With r2SCAN+rVV10, we obtain for a full inhibitor layer of chlorotrimethylsilane (bound by SiMe3Cl → SiC3H8Cl* + ½ H2) on bare Ru(0001) slab (lateral cell area 1.57 nm², 1.9 molecules per square nanometre) (remark: a denser layer of further products may form; a molecule has in effect broken; another form might fill its gaps) a mean length of the Si-Ru bonds to the surface of 2.34 Å, a mean length of the C-Ru bonds to the surface of 2.15 Å, a mean length of the Cl-Ru bonds to the surface of 2.52 Å, a mean Bader charge of a molecule's largest adsorbed fragment of -0.40 e and a change in the cell's dipole moment from the uninhibited surface (positive if its positive end points outward) of 1.10 e Å. With PW6B95-D3(BJ)//ωB97X-D3(BJ), we obtain for the gas-phase ligand exchange NbCl5 + AlH(CH3)2 → NbHCl4 + Al(CH3)2Cl (remark: not checked against measurements) a transition-state enthalpy at 298 K (relative to the separated reactants, singlet path, step 2 of 2) of -120.4 kJ/mol. Calculations on the W_{In}–Fᵢ pair in IGZO (P2/m) (cation-ordered supercell, global-minimum configuration found per charge state) with DFT-r2SCAN (remark: not checked against measurements) yield a lowest principal value of the elastic dipole (positive if it expands the crystal) (charge +2, Fermi level at the valence band top) of 4.4 eV, a middle principal value of the elastic dipole (positive if it expands the crystal) (charge +2, Fermi level at the valence band top) of 9.7 eV and a highest principal value of the elastic dipole (positive if it expands the crystal) (charge +2, Fermi level at the valence band top) of 17.7 eV. Calculations on a Pd_{Si} center in 4H-silicon carbide (hexagonal Si site, spin moment 0 μB in charge state +2 and 1 μB in charge state +1) with DFT-HSE06 (remark: such values missed their lab check) yield an emission width at 0 K (electron capture at charge +2) of 0.34 eV. Calculations on a V_{In} center in bixbyite indium sesquioxide (charge +1, spin 1, on the In site with 6 O at a mean 2.19 Å, about C1 symmetry, nucleus: O with 3 In at 2.07 to 2.13 Å, 2.98 Å from the atom with the most spin) with r2SCAN on HSE06 geometries (remark: a lower, rearranged state exists; the state is in doubt; in a test radical the isotropic part was over 25% off the all-electron value) yield an isotropic ¹⁷O hyperfine coupling a of -7.03 MHz and an axial ¹⁷O hyperfine coupling b (A∥ = a + 2b) of -6.91 MHz. Calculations on Si3Ge (P-4m2) with As on 3.12% of the Ge sites (3.8×10²⁰ cm⁻³) (ordered alloy, periodic array of neutral dopants, at the undoped r2SCAN lattice, no spin-orbit coupling) with DFT-r2SCAN (remark: not checked against measurements) yield a Fermi level above the conduction band edge (undoped host with as many electrons in rigid bands) of 0.299 eV and a density of states at the Fermi level (undoped host with as many electrons in rigid bands) of 3.1e+21 per eV per cm³. With r2SCAN on HSE06 geometries, we obtain for the N_{O}–Hᵢ pair in monoclinic zirconium oxide (charge -1, spin 1/2, on the O site with 3 Zr at a mean 2.09 Å, about C1 symmetry, nucleus: N with 1 H at 1.03 Å and 3 Zr at 2.11 to 2.20 Å, part of the defect, 2.17 Å from the atom with the most spin) (remark: this charge is never the stable one) a quadrupole coupling eQVzz/h of ¹⁴N of 2.78 MHz and a net spin on the atom (in its Voronoi cell) of 0.004 electrons. With DFT-HSE06, we obtain for w-GaN:Nd with Nd at 25% of cation sites (σ = 0, single SQS configuration, Ga₃₆Nd₁₂N₄₈) (remark: the same calculation in r2SCAN+rVV10 missed its lab check) an optical permittivity perpendicular to c of 5.87 and an optical permittivity along c of 5.89. Calculations on Al(C₂H₅)F₂(ads) → AlF₂(ads) + C₂H₅(ads) on mixed-terminated (Al/Rh) RhAl(110) with rev-vdW-DF2 (remark: this method missed its lab check) yield an activation barrier from the adsorbed reactant of 0.74 eV and an energy of the transition state relative to the gas-phase reactant of -1.19 eV. With DFT-r2SCAN, we obtain for diffusion of interstitial Si in CuAu-type InGaAs₂ (an ordered alloy, path: the lowest for long-range travel within one plane, charge +2) (remark: a rival form or path lies close; not checked against measurements) a migration barrier at a hydrostatic volume change of -1.5% of 0.799 eV, a migration barrier at a hydrostatic volume change of +1.5% of 0.731 eV, a migration barrier at -2% biaxial strain in the (001) plane of 0.955 eV, a migration barrier at +2% biaxial strain in the (001) plane of 0.590 eV, a migration barrier at -1% strain under uniaxial stress along [100] of the tetragonal cell in the most favourable orientation of 0.753 eV and a migration barrier at +1% strain under uniaxial stress along [100] of the tetragonal cell in the most favourable orientation of 0.663 eV. Calculations on one Sb atom on free-standing monolayer 1H-MoSe2 with two neighbouring empty Se columns (where it lands) with r2SCAN+rVV10 (remark: this method missed its lab check) yield a distance from the sheet's mid-plane of 1.89 Å. With CCSD(T)//ωB97X-D3(BJ), we obtain for the dissociative attachment of a free electron to SbOBr₃ (gas phase, products SbBr₃⁻ and O) (remark: not checked against measurements) a thermochemical threshold energy at 0 K of 0.54 eV. Calculations on the conversion of TiCl₄* and H* to TiCl₃* and HCl* on the Si-terminated (210) facet of TiSi (unit cell with b < c < a) with r2SCAN+rVV10//rev-vdW-DF2 (remark: the same calculation in rev-vdW-DF2 missed its lab check) yield an activation barrier from the separately adsorbed reactants of 1.46 eV. Calculations on Al(CH3CH(CH2)CH3)(iPr-amd) adsorbed on Al-terminated θ-CuAl2(001) (iPr-amd: N,N'-diisopropylacetamidinate) with rev-vdW-DF2 yield a longest C-N bond length within the adsorbate of 1.56 Å. Calculations on cobalt disilicide (310) (Fm3̄m) with RPBE//rev-vdW-DF2 (remark: not checked against measurements) yield a work function of 4.49 eV. Measurements on CoSi2 (Fm-3m) find a work function of 4.55 eV (polycrystal). Calculations on gaseous Ti(allyl)Cl3 (name: (allyl)trichlorotitanium) with binary-encounter-Bethe (BEB) theory on Hartree-Fock orbitals with an ωB97M-V threshold (remark: not checked against measurements; Hartree-Fock's electronic state may differ from DFT's) yield a total electron-impact ionization cross section at 70 eV of 18.9 Å², a total electron-impact ionization cross section at 100 eV of 18.4 Å², a total electron-impact ionization cross section at 200 eV of 14.5 Å², a total electron-impact ionization cross section at 500 eV of 8.49 Å² and a total electron-impact ionization cross section at 1000 eV of 5.14 Å². Calculations on one H2O molecule in non-crystalline silicon oxycarbide containing 9 atom % C but no H (simulation cell Si₄₂C₁₀O₆₄) (passing through a ring of 9 Si and 9 O at one periodic cell's bottleneck, centred 2.36 Å from the nearest atom of the undisturbed structure, closest contact 1.71 Å between H of the gas and O of the glass) with transition-state theory on r2SCAN+rVV10 (remark: not checked against measurements; the glass is a bond-switching model; for the intact gas, which may also react with the glass; uncertain by an order of magnitude or more; a real film may be far more permeable) yield a log10 of the permeability in mol/(m s Pa) (that cell's, dilute gas, 200 °C) of -16.1, a log10 of the permeability in mol/(m s Pa) (that cell's, dilute gas, 400 °C) of -15.8 and a log10 of the permeability in mol/(m s Pa) (that cell's, dilute gas, 900 °C) of -15.3. Calculations on the gas-phase dissociative electron attachment e⁻ + PhNHMe → Ph⁻ + NHMe (parent molecule: N-methylaniline) with ωB97M-V//ωB97X-D3(BJ) (remark: not checked against measurements) yield a thermochemical threshold energy at 0 K of 3.18 eV. Calculations on tetrakis(dimethylamido)hafnium adsorbed on a full inhibitor layer of butylphosphonic acid (bound by BuPO3H2 → PC4H10O3* + ½ H2; 5.6 per nm²), less one molecule per cell, on clean TiN(100) (1.78 nm² supercell, gas pressure 10 Pa) with transition-state theory on rev-vdW-DF2//r2SCAN+rVV10 (remark: not checked against measurements; with estimated vibrations) yield a log10 of the equilibrium fractional coverage by the intact molecule, ignoring reactions (250 °C) of -11.2. Calculations on a freestanding GaN thin film with (101̄0) orientation and 6 cation layers derived from the wurtzite structure (P63mc) ((2×1) surface cell of 33 Å², 2 NH₃ adsorbed per side) with r2SCAN+rVV10 (remark: not checked against measurements; sensitive to the arrangement of H) yield a magnitude of the difference between its faces' vacuum levels of 0.00 eV and a change in ionisation energy from the bare film (from the bulk band edge, mean of both faces) of -0.72 eV. Calculations on Sc₂Ir (Fd3̄m) (r2SCAN-optimized geometry) with HSE06 + Boltzmann transport with a constant mean free path (remark: not checked against measurements) yield a transverse orbital magnetoresistance Δρ/ρ (averaged over three axes, with field times mean free path at 100 T nm) of 2.3 %, a transverse orbital magnetoresistance Δρ/ρ (averaged over three axes, with field times mean free path at 1000 T nm) of 64 %, a longitudinal orbital magnetoresistance Δρ/ρ (averaged over three axes, with field times mean free path at 100 T nm) of 1.2 % and a longitudinal orbital magnetoresistance Δρ/ρ (averaged over three axes, with field times mean free path at 1000 T nm) of 20 %. With r2SCAN+rVV10, we obtain for a gain peak (mostly the C-H stretch of CH2 bonded to C and N) in the infrared difference spectrum (after less before, reacting groups only, field normal to the surface, 20 cm-1 line width) of the step N-H* + Hf(NEtMe)4 → N-Hf(NEtMe)3* + HNEtMe on (101) facet of SiO₂ (α-cristobalite) terminated by NH₂ at an areal density of 4.9 nm⁻² (lateral cell size 1.6 nm²) (remark: such values missed their lab check in r2SCAN+rVV10; one of several forms of this termination; the product may have lower forms) a harmonic wavenumber of 2974 cm-1. With scalar-relativistic ωB97M-V, we obtain for the Na–Si pair (neutral atoms, isolated) (pair energy minus the sum of the isolated-atom energies, lowest state found) (remark: not checked against measurements) an interaction energy (1.4 Å apart) of 9.669 eV, an interaction energy (1.5 Å apart) of 7.155 eV, an interaction energy (1.6 Å apart) of 5.105 eV, an interaction energy (1.8 Å apart) of 2.150 eV, an interaction energy (2 Å apart) of 0.360 eV and an interaction energy (2.2 Å apart) of -0.624 eV. With HSE06 on r2SCAN geometries, we obtain for an O atom (bonded to 1 In and 2 Ga; to 2 In and 2 Ga without the defect; 3.23 Å from the defect) at an O vacancy (charge 0; the missing O was bonded to 2 In, 1 Ga and 1 Zn; nearest metals In at 1.8 Å, In at 1.9 Å, Ga at 2.2 Å, Zn at 2.5 Å and Ga at 3.6 Å) in amorphous indium gallium zinc oxide with an atomic ratio of In:Ga:Zn = 1:3:2 (remark: such values missed their lab check; a learned potential made the glass) a quadrupole coupling C_Q of ¹⁷O of 5.50 MHz. With r2SCAN+rVV10, we obtain for GaN (wurtzite), Mg content 4.17% and Hf content 4.17% of cation sites (σ = 0, Ga₄₄Mg₂Hf₂N₄₈ SQS (one configuration), lowest path found for P reversal of 48 f.u., no constraint on the path) (remark: not checked against measurements) a switching barrier of 114.4 meV per formula unit. Calculations on dissociative ionization of gaseous CoCl₂Br into CoCl₂ + Br⁺ + 2 e⁻ by electron impact with r2SCAN-D4//ωB97X-D3(BJ) (remark: not checked against measurements) yield a thermochemical threshold energy at 0 K of 13.84 eV. With HISS, we obtain for substitutional F on the O site in amorphous In-Ga-O (In:Ga = 1:5) (O site, pre-defect bonds 1.87/1.89 Å to Ga and 2.13 Å to In, EF = EC, vs. ½F₂ and ½O₂) (remark: a learned potential made the glass; not checked against measurements; one site in one model) a formation energy (charge +1) of 0.13 eV and a formation energy (charge -1) of 0.44 eV. With PW6B95-D3(BJ)//ωB97X-D3(BJ), we obtain for the gas-phase protolysis ZnCl2 + HCOOH → Zn(HCOO)Cl + HCl (remark: the same calculation in ωB97M-V missed its lab check on activation energies; the saddle lies below the separated products) an activation enthalpy at 298 K (from separated reactants, singlet path) of 9.6 kJ/mol. Calculations on the CF₃C(O)₂CHC(CF₃)O* fragmentation step giving CHC(CF₃)O* + CF₃C(O)O* on an Rh(111) slab with RPBE//rev-vdW-DF2 (remark: not checked against measurements) yield a reaction energy (each species adsorbed separately) of -1.46 eV. With r2SCAN-D4/SMD//B3LYP-D4 with no outer waters and a literature proton hydration energy, we obtain for the ionization equilibrium [Ni(C₂H₅O₇P₂)(H₂O)₄]⁻ ⇌ H⁺ + [Ni(C₂H₄O₇P₂)(H₂O)₄]²⁻ in water (ligand, in any protonation state: 1-hydroxyethane-1,1-diphosphonate) (remark: the same calculation in ωB97M-V/SMD missed its lab check; the method's mean absolute error on like measurements is 4.0 log units) a pKa at 25 °C of 9.6. With HSE06-D3(BJ)//r2SCAN+rVV10, we obtain for the etch step (*Si)SiF3 + *Si-F → *Si + *Si + SiF4(g) (SiF4 leaving, with a neighbour's F; once the site has reacted with 2 F2) on Si(100)-(2×1), with one F on each dimer atom (1.18 nm² cell) (remark: not checked against measurements) a reaction energy (to the adsorbed products, before desorption) of 0.41 eV. With r2SCAN+rVV10, we obtain for zinc blende Al₀.₈₃Sc₀.₁₇N doped with 12.5% In on the cation sites (σ = 0, single SQS configuration, Al₃₄Sc₈In₆N₄₈) an effective coordination number of N of 3.8 and a mean bond length of N of 1.942 Å.